Calculated properties

crystal & system & functional & remark & result \\
\hline
gaseous SeMe(OSiMe3) & name: methyl(trimethylsiloxo)selenium & CCSD(T)//ωB97X-D3(BJ) & not checked against measurements; spin-contaminated & VDE (anion) 2.60 eV \\
gaseous PdCpF & name: (cyclopentadienyl)fluoropalladium & CCSD(T)//ωB97X-D3(BJ) & not checked against measurements & VDE (anion) 2.69 eV \\
gaseous Ge(NH2)(dmamp) & name: amido(1-dimethylamino-2-methyl-2-propoxo)germanium & PBE0-D3(BJ)//ωB97X-D3(BJ) & not checked against measurements; the ion is at best metastable & E(neutral) − E(anion) at the rearranged anion geometry 0.65 eV \\
gaseous MnI(CO)3 & name: tricarbonyliodomanganese & CCSD(T)//ωB97X-D3(BJ) & not checked against measurements; spin-contaminated; probably a little low, as the bonds to iodine come out too short & VDE (anion) 2.43 eV \\
gaseous RuO4 & name: ruthenium tetroxide & B2GP-PLYP-D3(BJ)//ωB97X-D3(BJ) & not checked against measurements; the double hybrid and the other functionals disagree; this method's vertical and adiabatic electronic energies are in an impossible order, so at least one is poor & VDE (anion) 2.03 eV \\
gaseous Mn(CF3)(CO)5 & name: pentacarbonyl(trifluoromethyl)manganese & ωB97M-V//ωB97X-D3(BJ) & not checked against measurements; far from the other functionals & vertical detachment energy of the anion (weakly bound fragments) 2.76 eV \\
gaseous NiMe2(cod) & name: (1,5-cyclooctadiene)dimethylnickel & B2GP-PLYP-D3(BJ)//ωB97X-D3(BJ) & not checked against measurements; spin-contaminated; an electronic state is unsure & VDE (anion) 1.80 eV \\
gaseous Co(CO)(NO)(thf) & name: carbonyl(nitrosyl)(tetrahydrofuran)cobalt & ωB97M-V//ωB97X-D3(BJ) & not checked against measurements; spin-contaminated; not a one-electron transition, so may not be a spectrum's first strong band & vertical detachment energy of the anion (weakly bound fragments) 2.19 eV \\